Task: estimate the LAK on r²SCAN geometries result for an O atom (bonded to 3 In and 1 Zn; 3.98 Å from the defect) at interstitial H (charge -1; as H on metal; nearest metals In at 1.9 Å, In at 2.0 Å, Ga at 2.7 Å, Ga at 2.8 Å and Zn at 3.0 Å) in a-InGaZnO4 obtained at a quenching rate of 3 K ps⁻¹ (remark: such values missed their lab check; a learned potential made the glass; usually not the lowest form at this charge).
Answer: quadrupole coupling C_Q of ¹⁷O -2.49 MHz